DFT results

Calculations on RbKAg2Se2 (P-3m1, trigonal) with r2SCAN yield a computed E_g of 0.5 eV. Calculations on Ta2VB4 (Immm, orthorhombic) with LDA yield a mean density of states in a window of roughly ±0.2 eV centred on E_F of 0.351 states/eV per atom. With LDA, we obtain for Ag2ZnSiSeS3 (P1, triclinic) a cell volume per atom of 20 Å³/atom. Calculations on BaAlGaSe4 (Ama2, orthorhombic) with PBEsol yield a static dielectric constant of 10.